Calculated properties

| Crystal | Method | Remark | Segregation energy relative to the most stable site in bulk Ta (negative = favourable) [eV] |
|---|---|---|---|
| N migration along the Σ9 (114)[1-10] symmetric tilt GB of bcc Ta | r2SCAN meta-GGA | this method missed its lab check | -0.50 |